Formula, Symmetry, System, Theory, Remark, Result
Ga2PdRu, "P4/mmm, no. 123", -, PBEsol, -, c33 270.9 GPa; c44 80.64 GPa; isotropic Poisson ratio (VRH) 0.343; longitudinal acoustic velocity (polycrystalline average) 5.270 km s⁻¹; transverse sound velocity v_t of the polycrystalline aggregate 2.579 km s⁻¹; Θ_D (elastic) 360.1 K
Ag3InAu4Sr4, "P1, no. 1", -, PBEsol, -, density 8.891 g cm⁻³; nearest-neighbor distance averaged over all atoms 2.918 Å; unit-cell edge length a 5.954 Å; lattice constant b 6.171 Å; c lattice constant 8.939 Å; mean Ag–neighbor distance (10 nearest neighbors) 3.164 Å
ordered In0.25Al0.75As, "P-43m, no. 215", +1.6% uniaxial strain parallel to [001], r2SCAN, -, density 4.240 g cm⁻³; nearest-neighbor distance averaged over all atoms 2.491 Å; d_min(Al–first shell) 2.474 Å; longest Al bond length in the first coordination shell 2.474 Å; average transverse strain -0.516 %
baddeleyite-type LuOF, -, -, PBEsol, -, "lowest zone-center optical phonon frequency (negative if imaginary) 71.10 cm-1; average high-frequency dielectric constant 3.367; n_avg (long-wavelength limit, mean over directions) 1.835"
Ti3WAu2, P4/mmm, -, HSE06, -, D(E) averaged from about 0.2 eV below to about 0.2 eV above E_F 0.529 states/eV per atom; spin polarisation in the vicinity of the Fermi level -7.98 %
LuPt2Al3, P6/mmm, -, PET-OMAD-S (machine-learned potential), -, c44 63.27 GPa; isotropic Poisson ratio (VRH) 0.296; longitudinal acoustic velocity (polycrystalline average) 4.467 km s⁻¹; transverse sound velocity v_t of the polycrystalline aggregate 2.405 km s⁻¹; Θ_D (elastic) 311.8 K
InLiK2Cl6, "P-3m1, no. 164", -, r2SCAN+D3(BJ)-ATM, -, average volume per atom 26 Å³/atom
AlSnKF6, "P1, no. 1", -, HSE06, doubtful, average electron effective mass 0.72 m₀